## short-circuited capacitor of tetragonal P4mm PbTiO3(001) with Co-terminated CoAl(001) electrodes, 16 cation planes thick, ending in TiO2 below and PbO above, CsCl-type CoAl strained to fit the film, abrupt single-domain model
spin-polarized r²SCAN+rVV10 on geometries relaxed without spin results
remark: not checked against measurements
ΔE (Pup state minus P_down state): 0.25 J/m²

## short-circuited TiN(111)/Pca2_1-Hf0.5Zr0.5O2(001)/TiN(111) heterostructure with each electrode terminated by its Ti plane, 8 cation planes thick, ordered alloy, rock-salt TiN strained to fit the film, abrupt single-domain model, polarization counted from cubic fluorite, with Mo in place of the metal of the electrode's first plane at its top interface
spin-polarized r²SCAN+rVV10 on geometries relaxed without spin results
remark: not checked against measurements
ΔE (Pup state minus P_down state): -1.09 J/m²

## polar Pca2_1 ZrO2(001) slab between the (110) faces of two molybdenum electrodes shorted together, 8 cation planes thick, bcc Mo strained to fit the film, abrupt single-domain model, polarization counted from cubic fluorite, with 1/2 O added and 1/2 H added for each outermost cation at its top interface
PBEsol with a finer k-mesh on r²SCAN+rVV10 geometries results
remark: not checked against measurements
ΔE (Pup state minus P_down state): -0.14 J/m²

## a shorted capacitor of polar (Pca21) Hf0.5Zr0.5O2 (111) between Pt(111) electrodes, 6 cation planes thick, ordered alloy, fcc Pt strained to fit the film, abrupt single-domain model, polarization counted from cubic fluorite, with 1/2 O added and 1/2 H added for each outermost cation at its top interface
PBEsol with a finer k-mesh on r²SCAN+rVV10 geometries results
remark: not checked against measurements; an electrode reconstructed
ΔE (Pup state minus P_down state): -0.14 J/m²

## short-circuited TiN(111)/wz-Al0.67Sc0.33N(0001)/TiN(111) heterostructure with each electrode terminated by its Ti plane, 8 cation planes thick, ordered alloy with zigzag chains of the rarer cation, rock-salt TiN strained to fit the film, single domain, with Ga in place of all the outermost cations at its top interface
LDA on r²SCAN+rVV10 geometries results
remark: not checked against measurements; the electrode is strained by up to 5.6%; an interface reacted
ΔE (Pup state minus P_down state): -1.63 J/m²

## w-Al0.67Sc0.33N(0001) capacitor (Pt(111) electrodes, shorted, V = 0), 8 cation planes thick, ordered alloy with zigzag chains of the rarer cation, fcc Pt strained to fit the film, abrupt single-domain model, with 1 N removed and 1 O added for each outermost cation at its top interface
r²SCAN+rVV10 results
remark: not checked against measurements
ΔE (Pup state minus P_down state): 0.13 J/m²
top-contact voltage for zero energy difference between opposite polarizations, to linear order: -0.06 V